Computed values

We ran DFT-r2SCAN on SrCaGa3 (No. 63) and found that its states at the Fermi level per eV per atom of its element (Sr 4d) is 0.42, its states at the Fermi level per eV per atom of its element (Ca 3d) is 0.34, its states at the Fermi level per eV per atom of its element (Ga 4s) is 0.008 and its states at the Fermi level per eV per atom of its element (Ga 4p) is 0.50.

When Sc3RhPd2Ga3 (No. 189) is calculated with DFT-r2SCAN, the reflectance (450 nm) is 46 %, the reflectance (550 nm) is 53 %, the reflectance (633 nm) is 50 % and the reflectance (650 nm) is 50 %.

We ran DFT-r2SCAN on YMg2Au4Ga (No. 166) and found that its field gradient Vzz (Ga) is 0.54 ×10²¹ V/m², its field gradient's asymmetry (Ga) is 0.00, its quadrupole coupling size (Ga) is 2.24 MHz and its highest NQR line (Ga) is 1.12 MHz.

When BaAgIn2Ge (No. 107) is calculated with DFT-r2SCAN, the mean Bader basin volume (Ba) is 27.8 Å³, the mean Bader basin volume (Ag) is 24.9 Å³, the mean Bader basin volume (In) is 25.5 Å³ and the mean Bader basin volume (Ge) is 27.8 Å³.